Calculated properties

Crystal	Symmetry	Case	lab value	Theory	Result
Ba2(NO3)(OH)3	P-62m	-	-	rev-vdW-DF2	density 4.07 g/cm³; energy above competing phases -7 meV/atom
ordered Rb0.5Li0.5Cl	Cmcm	-	-	r2SCAN+rVV10	density 2.60 g/cm³; energy above competing phases -2 meV/atom; cohesive energy 3.48 eV/atom
Ba4SbAsO	I4mm	-	-	DFT (r2SCAN)	density 5.15 g/cm³; energy above competing phases -6 meV/atom; cohesive energy 4.13 eV/atom
Mo5Ge3	I4/mcm	-	-	DFT (r2SCAN)	density 9.64 g/cm³; energy above competing phases 47 meV/atom; cohesive energy 5.08 eV/atom; states at Fermi level 0.53 per eV per atom
ordered Ba0.5Sr0.5O	R-3m	-	-	DFT (r2SCAN)	density 5.57 g/cm³; energy above competing phases 23 meV/atom; cohesive energy 5.21 eV/atom
NbCrGe	P-62m	non-spin-polarized	-	DFT (r2SCAN)	density 8.26 g/cm³; cohesive energy 4.82 eV/atom; states at Fermi level 0.541 per eV per atom
Ca4MnO5	I4/m	-	-	r2SCAN+U	density 3.72 g/cm³; energy above competing phases 16 meV/atom
ZnGeAsP	I212121	-	-	DFT (r2SCAN)	density 4.78 g/cm³; energy above competing phases 7 meV/atom; cohesive energy 3.15 eV/atom
scandium dioxide	C2/m	-	-	r2SCAN+rVV10	density 4.07 g/cm³; energy above competing phases 60 meV/atom; cohesive energy 6.50 eV/atom
ScInTe3	P3m1	-	-	optB86b-vdW	density 5.44 g/cm³; energy above competing phases 22 meV/atom
ordered CoGa0.5Al0.5	Fm-3m	-	-	DFT (r2SCAN)	density 7.75 g/cm³; energy above competing phases 2 meV/atom; cohesive energy 4.32 eV/atom; states at Fermi level 0.21 per eV per atom
Ca2VO3	C2/m	-	-	r2SCAN+U	density 4.03 g/cm³; energy above competing phases 35 meV/atom
Cu2ZnSnTe2Se2	C2	-	-	r2SCAN+rVV10	density 5.91 g/cm³; energy above competing phases 36 meV/atom; cohesive energy 3.30 eV/atom
orthorhombic La2CoO4	-	-	-	r2SCAN+U	density 6.83 g/cm³; energy above competing phases 13 meV/atom
Na5Ni9O16	P2/m	-	-	r2SCAN+U	density 4.97 g/cm³; energy above competing phases 31 meV/atom; states at Fermi level 0.10 per eV per atom
HfNi4As2	P42/mnm	-	-	DFT (r2SCAN)	density 10.26 g/cm³; energy above competing phases 12 meV/atom; cohesive energy 4.89 eV/atom; states at Fermi level 0.84 per eV per atom
V5Ge	P42/mmc	-	-	r2SCAN+rVV10	density 6.86 g/cm³; energy above competing phases -10 meV/atom; cohesive energy 5.07 eV/atom; states at Fermi level 1.12 per eV per atom
Ni3Ti-type TiPd3	-	-	-	DFT (r2SCAN)	density 10.33 g/cm³; energy above competing phases -83 meV/atom; cohesive energy 4.90 eV/atom; states at Fermi level 0.31 per eV per atom
cristobalite-type BAsO4	I-4	-	density = 3.64 g/cm³	DFT (r2SCAN)	density 3.63 g/cm³; energy above competing phases -50 meV/atom; cohesive energy 5.18 eV/atom
Sr5Al9	R-3m	-	-	DFT (r2SCAN)	density 3.20 g/cm³; energy above competing phases 0 meV/atom; cohesive energy 3.25 eV/atom; states at Fermi level 0.41 per eV per atom
AgVTeO6	P-31c	-	-	r2SCAN+U	density 5.60 g/cm³; energy above competing phases 33 meV/atom
Ag2ZnSiS4	Pc	-	density = 4.366 g/cm³ (monoclinic, calculated from X-ray cell)	DFT (r2SCAN)	density 4.36 g/cm³; energy above competing phases -15 meV/atom; cohesive energy 3.58 eV/atom
Mg7Ga	P-6m2	-	-	DFT (r2SCAN)	density 2.33 g/cm³; energy above competing phases 37 meV/atom; cohesive energy 1.88 eV/atom; states at Fermi level 0.35 per eV per atom
Ba8Y4CuW3O24	I4/mmm	-	-	r2SCAN+U+rVV10	density 6.87 g/cm³; energy above competing phases 19 meV/atom